Calculations on SnCd2SeTe2 (Imm2) with SevenNet-0 (machine-learned potential) yield a ΔE_f of -0.37 eV/atom.

With PBEsol, we obtain for C3Si5 (Cm) a ΔE_f of 0.47 eV/atom.

Calculations on ZrS2 (Fm-3m) with PET-MAD-S 1.6 (machine-learned potential) yield a ΔE_f of -1.52 eV/atom. When ZrS2 (hexagonal, P-3m1) is measured, the formation enthalpy is -577.4 kJ/mol (298 K).

Calculations on ReMoO6 (P4mm) with PBE yield a ΔE_f of -1.79 eV/atom.

Calculations on NbNF (Pmn21) with r2SCAN yield a ΔE_f of -1.90 eV/atom.

With PBE, we obtain for ScLuO3 (R-3c) a ΔE_f of -3.38 eV/atom.

With PBEsol+D3, we obtain for Cs2CdPbF6 (Fm-3m) a ΔE_f of -2.52 eV/atom.

Calculations on In7P6As (Cm) with PET-MAD-S 1.6 (machine-learned potential) yield a ΔE_f of -0.37 eV/atom.

With LDA, we obtain for BaMnGe (P4/nmm) (remark: doubtful: it includes the strain energy of another functional's geometry) a ΔE_f of -0.14 eV/atom.

Calculations on Cu2CoMn3O8 (P2/c) with PBE+U yield a ΔE_f of -1.56 eV/atom.

Calculations on H12CrN4Cl2I (C2/m) with PET-OMat-S (machine-learned potential) yield a ΔE_f of -0.67 eV/atom.

Calculations on InBP2 (P-3m1) with r2SCAN yield a ΔE_f of 0.31 eV/atom.